[r2SCAN meta-GGA] ScIrGa3 (space group Pm-3m): density of states at the Fermi level with spin-orbit coupling = 0.38 per eV per atom
[r2SCAN meta-GGA] Lu3Ir2Ge3 (space group Cmcm): density of states at the Fermi level with spin-orbit coupling = 0.35 per eV per atom
[r2SCAN meta-GGA] ordered Hf0.5Ti0.5Pt3 (space group P4/mmm): density of states at the Fermi level with spin-orbit coupling = 0.13 per eV per atom, cohesive energy per atom with spin-orbit coupling (SOC) = 6.20 eV/atom
[r2SCAN meta-GGA] HfZr2P2 (space group P4/mbm): density of states at the Fermi level with spin-orbit coupling = 0.27 per eV per atom, cohesive energy per atom with spin-orbit coupling (SOC) = 6.10 eV/atom
[r2SCAN meta-GGA] AuSc4SeS2 (space group P2/m): density of states at the Fermi level with spin-orbit coupling = 0.56 per eV per atom
[r2SCAN+rVV10] MnTaTe5 (space group Cmcm): density of states at the Fermi level with spin-orbit coupling = 0.22 per eV per atom
[r2SCAN meta-GGA] Nb14WMn (space group P4/mmm): density of states at the Fermi level with spin-orbit coupling = 1.05 per eV per atom, cohesive energy per atom with spin-orbit coupling (SOC) = 6.23 eV/atom
[r2SCAN meta-GGA] ErMn6Sn6 (space group P6/mmm) (remark: 4f levels left out): density of states at the Fermi level with spin-orbit coupling = 0.52 per eV per atom